DFT results

Q: What does r2SCAN+rVV10 on rev-vdW-DF2 geometries give for an ordered monolayer of the alcohol C8H18O (R-OH → RO* + H*, R = octyl, H* on a surface anion) on clean MgO(100) surface (3.79 molecules per nm², 1 per cell) (remark: not checked against measurements; protons moved, so the layer isn't quite the equation's product)?
A: The monolayer formation energy per molecule from the uncoated substrate and the vapor (negative values favorable) is -1.35 eV.

Q: What does DD-r2SCAN give for La incorporated on the Zr sublattice (LaZr) in zircon-type ZrSiO₄ (net spin 1 μB at charge 0 and 0 μB at charge -1) (remark: such values missed their lab check)?
A: The vertical emission energy for radiative electron capture at charge state 0 is 4.83 eV, the optical ionization energy (vertical) for electron detrapping from charge -1 is 7.47 eV, the vertical photoluminescence energy for hole capture at charge -1 is 0.21 eV and the vertical optical ionization energy, hole to the valence band, initial charge state 0 is 2.85 eV.

Q: What does PBEsol give for oxygen atoms inserted at random interstitial positions in CoAl in Pm3̄m, no. 221 (6.1 per 100 lattice sites, begun with parallel moments) (remark: the interstitials may not be on their most stable site; not fully relaxed)?
A: The minimum O–O nearest-neighbor distance is 2.32 Å, the minimum interatomic distance r_min for O-Al pairs is 1.77 Å, the minimum interatomic distance r_min for O-Co pairs is 1.83 Å, the minimum Al–Al nearest-neighbor distance is 2.64 Å, the minimum interatomic distance r_min for Al-Co pairs is 2.24 Å and the minimum Co–Co nearest-neighbor distance is 2.50 Å.

Q: What does r2SCAN+rVV10 give for the reaction WF6 → WF5* + F* (dissociative adsorption) on bare HfO₂(1̄11) in the monoclinic phase (1.31 nm² cell) (remark: this method missed its lab check on barriers)?
A: The ΔE‡ (from the adsorbed state) is 0.27 eV, the transition-state energy relative to the separated reactants is -2.43 eV and the activation energy for the back reaction is 0.33 eV.